First-principles data

harmonic transition-state theory on RPBE//rev-vdW-DF2 predicts that breakdown of MoO(OH)F2 already adsorbed on molybdenum (110) into MoOF2* and OH* (remark: the saddle has no imaginary mode on a rigid slab) has a log10 kf(200 °C) in s⁻¹ of 8.1, a log10 kf(300 °C) in s⁻¹ of 9.0, a log10 kf(400 °C) in s⁻¹ of 9.7 and a log10(k_rev/s⁻¹) at 300 °C, per site at unit coverages of 6.1.
harmonic transition-state theory on optB88-vdW//rev-vdW-DF2 gives the reaction C2H4* + O* → CH2CH* + OH* on the Ru(10-11) surface (remark: the same calculation in rev-vdW-DF2 missed its lab check on barriers) a log10 of the site-normalized forward rate constant in s⁻¹ at unit coverages, 200 °C of 1.6, a log10 of the site-normalized forward rate constant in s⁻¹ at unit coverages, 300 °C of 3.6, a log10 of the site-normalized forward rate constant in s⁻¹ at unit coverages, 400 °C of 5.0 and a log10(k_rev/s⁻¹) at 300 °C, per site at unit coverages of 6.1.